Computed values

Conduction-band electrons in PrCuPb (space group P6_3/mmc, no. 194) was studied in HSE06 hybrid DFT, where its Seebeck coefficient at 300 K (doping 1e+18 per cm³) equals -5 μV/K, its Seebeck coefficient at 300 K (doping 1e+19 per cm³) equals -5 μV/K, its Seebeck coefficient at 300 K (doping 1e+20 per cm³) equals -5 μV/K and its Seebeck coefficient at 300 K (doping 1e+21 per cm³) equals -10 μV/K.
beta-Sn2P2O7 (space group P-1, no. 2) was studied in r2SCAN meta-GGA, where its vibrational free energy (50 K) equals 83 meV/atom, its vibrational free energy (100 K) equals 80 meV/atom, its vibrational free energy (200 K) equals 68 meV/atom, its vibrational free energy (298 K) equals 49 meV/atom, its vibrational free energy (600 K) equals -42 meV/atom and its vibrational free energy (1000 K) equals -214 meV/atom.
Within r2SCAN + SOC, ScNbIr2Sb2 (space group Pmn2_1, no. 31) (remark: The undoped crystal's own electrons and holes change the coefficient by 10 μV/K or more up to 10¹⁸ per cm³ at 600 K and up to 10¹⁹ at 900 K, and the second set's often at heavier doping and lower temperature too. Those values, of which some even have their sign reversed, hang on the gap, and on giving electrons and holes the same relaxation time. HSE06 gives these bands a gap of 0.94 eV) is found to have a undoped Seebeck coefficient (a, 300 K) of 381 μV/K, a undoped Seebeck coefficient (a, 600 K) of 188 μV/K, a undoped Seebeck coefficient (a, 900 K) of 111 μV/K, a undoped Seebeck coefficient (b, 300 K) of -962 μV/K, a undoped Seebeck coefficient (b, 600 K) of -588 μV/K and a undoped Seebeck coefficient (b, 900 K) of -409 μV/K.
Within r2SCAN meta-GGA, Ce4O4S3 (space group Pbam, no. 55) (calculated at 300 K) is found to have a lattice thermal conductivity within one 100 nm grain (a) of 1.4 W/(m K), a lattice thermal conductivity within one 100 nm grain (b) of 1.1 W/(m K) and a lattice thermal conductivity within one 100 nm grain (c) of 2.1 W/(m K).
AgZnGaF6 (space group P-31c) was studied in r2SCAN meta-GGA, where its mean phonon frequency (Ag) equals 81 cm-1, its mean phonon frequency (Zn) equals 187 cm-1, its mean phonon frequency (Ga) equals 252 cm-1 and its mean phonon frequency (F) equals 300 cm-1.
Within r2SCAN meta-GGA, RbLiMoO4 (space group Cc) is found to have an elastic constant (C11) of 42.5 GPa, an elastic constant (C12) of 11.5 GPa, an elastic constant (C13) of 11.9 GPa, an elastic constant (C22) of 38.3 GPa, an elastic constant (C23) of 21.7 GPa and an elastic constant (C33) of 45.2 GPa.
La2Rh2Au (space group Cmmm, no. 65) was studied in PBEsol + SOC, where its plasma energy (a) equals 3.9 eV, its plasma energy (b) equals 2.8 eV and its plasma energy (c) equals 3.3 eV.
AgNb3O8 (space group Ibam, no. 72) was studied in r2SCAN meta-GGA, where its strongest infrared line equals 514 cm-1, its strongest infrared line's intensity equals 3914 km/mol, its total infrared intensity equals 19591 km/mol and its highest polar longitudinal frequency equals 832 cm-1.